First-principles data

GLLB-SC gives the (110) surface of zinc-blende GaP (F-43m) (9.7 Å film) a calculated band gap of 1.95 eV. In experiments on bulk GaP (zinc-blende, F-43m), the band gap is 2.3 eV (indirect).